Computed values

the antiparallel MgBr₂ (top)/ZrSe₂ (bottom) bilayer during a lateral shift from AbC AcB to AbC BaC stacking (sites lettered from the bottom, anions in capitals, strained to a common lattice) was studied in DFT-LDA (remark: not checked against measurements; the LDA lacks long-range dispersion), where its interlayer binding energy (in AbC AcB stacking) equals 9.29 meV/Å².

a bilayer of GaSe-type GaInSe2 (Se-Ga-In-Se from the bottom) on SnSe2 sliding from AbC AbbA to AbC BccB stacking (sites lettered from the bottom, anions in capitals, strained to a common lattice) was studied in optB86b-vdW (remark: not checked against measurements; sensitive to the choice of valence shells), where its interlayer binding energy (in AbC AbbA stacking) equals 20.01 meV/Å², its sliding barrier (out of AbC AbbA stacking) equals 24.60 meV per unit cell, its sliding barrier per area (out of AbC AbbA stacking) equals 1.905 meV/Å², its sliding barrier (out of AbC BccB stacking) equals 14.91 meV per unit cell and its peak interlayer shear stress (out of AbC AbbA stacking) equals 403 MPa.

Within optB86b-vdW, a 5-layer stack of BN in Ab Ca Ab Ca Ab stacking (sites lettered from the bottom, anions in capitals) (remark: not checked against measurements; this method probably binds layers somewhat too strongly) is found to have an interlayer binding energy (per interface) of 25.56 meV/Å².

Within r2SCAN+rVV10, 1L-PtSe₂ on polar 1L-CuBiP₂Se₆ (√3×√3 on 1×1 cells, rotated by 30°, the polar layer strained to fit, the polar layer's dipole towards PtSe2, which lies on its side with the Cu) (remark: not checked against measurements) is found to have an interlayer binding energy of 18.36 meV/Å², an interlayer spacing between the facing atomic planes of 3.160 Å, an electrostatic potential step (vacuum above minus below) of 0.107 V and an electron transfer from the polar layer to PtSe2 of 6.25 ×10¹² cm⁻².

Within r2SCAN+rVV10, 1L-PtSe₂ on polar 1L-CuGaP₂Se₆ (√3×√3 on 1×1 cells, rotated by 30°, the polar layer strained to fit, the polar layer's dipole towards PtSe2, which lies on its side with the Cu) (remark: not checked against measurements) is found to have an interlayer binding energy of 18.78 meV/Å², an interlayer spacing between the facing atomic planes of 3.150 Å, an electrostatic potential step (vacuum above minus below) of 0.221 V and an electron transfer from the polar layer to PtSe2 of 5.53 ×10¹² cm⁻².

an antiparallel-stacked CdCl₂ bilayer (interlayer sliding, AbC AcB → AbC BaC) (sites lettered from the bottom, anions in capitals) was studied in DFT-LDA (remark: not checked against measurements; the LDA lacks long-range dispersion), where its interlayer binding energy equals 7.06 meV/Å².

the SnSSe/ZrSe₂ heterobilayer (SnSSe on top, ordered S-Sn-Se from the bottom) under interlayer sliding from AbC AbC to AbC BcA stacking (sites lettered from the bottom, anions in capitals, strained to a common lattice) was studied in DFT-LDA (remark: not checked against measurements; rough, as the gap is nearly or fully closed; the LDA lacks long-range dispersion), where its interlayer binding energy (in AbC AbC stacking) equals 14.01 meV/Å².

Within rev-vdW-DF2, a 3-layer stack of α-In2Se3-type In2S3 (fourfold side down) in AbBcA BaAcB AbBcA stacking (sites lettered from the bottom, anions in capitals) (remark: not checked against measurements; rough, as the gap is nearly or fully closed; this method probably binds layers somewhat too strongly) is found to have an interlayer binding energy (per interface) of 17.45 meV/Å².

a bilayer of GaSe-type Ga2SSe (S-Ga-Ga-Se from the bottom) on H-MoTe2 sliding from AbA BaaB to AbA CbbC stacking (sites lettered from the bottom, anions in capitals, strained to a common lattice) was studied in DFT-LDA (remark: not checked against measurements; the LDA lacks long-range dispersion), where its interlayer binding energy (in AbA BaaB stacking) equals 10.72 meV/Å².

monolayer ZrS2 on a polar monolayer of CuInP2Se6 (√3×√3 on 1×1 cells, rotated by 30°, the polar layer strained to fit, the polar layer's dipole away from ZrS2, which lies on its side without the Cu) was studied in rev-vdW-DF2 (remark: not checked against measurements; sensitive to the choice of valence shells), where its interlayer binding energy equals 19.36 meV/Å² and its interlayer spacing between the facing atomic planes equals 3.030 Å.

Within rev-vdW-DF2, 1L-HfS₂ on polar 1L-CuGaP₂Se₆ (√3×√3 on 1×1 cells, rotated by 30°, the polar layer strained to fit, the polar layer's dipole away from HfS2, which lies on its side without the Cu) (remark: not checked against measurements; sensitive to the choice of valence shells) is found to have an interlayer binding energy of 19.04 meV/Å² and an interlayer spacing between the facing atomic planes of 3.080 Å.

Within optB86b-vdW, monolayer MoSe₂ sandwiched between two WSe₂ monolayers in AbA BcB CbC registry (lettered from the bottom) (sites lettered from the bottom, anions in capitals, strained to a common lattice) (remark: not checked against measurements; sensitive to the choice of valence shells) is found to have an interlayer binding energy (per interface) of 25.17 meV/Å².